Computed values

compound; symmetry; theory; result
PbIBr2; C2/m; r2SCAN+rVV10; "shortest I–I distance 2.73 Å; closest Pb–Br contact distance 2.97 Å"
Sr2Pt3AgZn4; P-4m2; r²SCAN; "ωp 4.17 eV; rms band velocity at the Fermi level 6.25 ×10⁵ m/s; ρλ 19.1 ×10⁻¹⁶ Ω m²; plasma frequency along the direction where it is lowest 3.32 eV; largest intraband plasma frequency 4.53 eV; resistivity–mean free path product along the best axis 16.2 ×10⁻¹⁶ Ω m²"
Sc8Ga2Al; Immm; r²SCAN; mass per unit volume 3.67 g/cm³
Zr4AgC3; P63/mmc; r²SCAN; "wavelength of the reflectance dip 450 nm; reflectance at the dip 40 %"
NaI3O8; P-4; r²SCAN; "energy above the convex hull 0.0 meV atom⁻¹; cohesive energy Ec 2.84 eV/atom; mass per unit volume 4.61 g/cm³; formation energy with SOC -0.528 eV/atom"
Y4RuTe3; Cmmm; r2SCAN+rVV10; "real part of the dielectric constant at a wavelength of 633 nm 13; ε″(633 nm) 8.5"
TiO(SO4)·H2O; P212121; r²SCAN; "average QTAIM atomic volume of Ti 7.0 Å³; average QTAIM atomic volume of H 1.8 Å³; average QTAIM atomic volume of S 3.4 Å³; average QTAIM atomic volume of O 15.6 Å³"
CoPtSbO6; P-31c; r2SCAN+U; "ωp 1.46 eV; rms band velocity at the Fermi level 1.66 ×10⁵ m/s; ρλ 39.9 ×10⁻¹⁶ Ω m²; plasma frequency along the direction where it is lowest 1.43 eV; largest intraband plasma frequency 1.52 eV; resistivity–mean free path product along the best axis 35.5 ×10⁻¹⁶ Ω m²"
AgBi2; C2/m; r2SCAN+rVV10; ΔEf 0.1 eV/atom
TiMn2Ga4; I4/mmm; r²SCAN; "zz component of the Ti electric-field-gradient tensor in its principal axis system 4.28 ×10²¹ V/m²; quadrupole asymmetry parameter for titanium 0.00; unsigned quadrupole coupling constant (QCC) of Ti 25.5 MHz; highest zero-field quadrupole resonance frequency of the Ti nuclei 5.47 MHz; zz component of the Mn electric-field-gradient tensor in its principal axis system -5.84 ×10²¹ V/m²; quadrupole asymmetry parameter for manganese 0.00"
Zr6CO2N3; C2/m; r²SCAN; "imaginary part of the interband dielectric function at 3 eV 3.5; imaginary part of the interband dielectric function at 5 eV 2.7"
Gd3AmS6; P21/m; r²SCAN; "energy above the convex hull 26 meV atom⁻¹; cohesive energy Ec 5.45 eV/atom; mass per unit volume 6.23 g/cm³; formation energy with SOC -2.256 eV/atom"